{"formula": "Bi2Mg2Ca", "sg": "P-3m1", "case": "uniaxial [0001] strain of -1.5%", "xc": "r2SCAN", "remark": "without LO-TO splitting", "highest Γ-point phonon frequency [1/cm]": 244}
{"formula": "Al3N2P", "sg": "P3m1", "xc": "PET-OMat-S (machine-learned potential)", "C44 [GPa]": 67.67, "ν_VRH": 0.267, "Vickers hardness (empirical model) [GPa]": 10.74, "longitudinal wave speed cL in a polycrystal [km/s]": 8.813, "aggregate shear-wave velocity VS [km/s]": 4.968, "θD^el [K]": 692.2}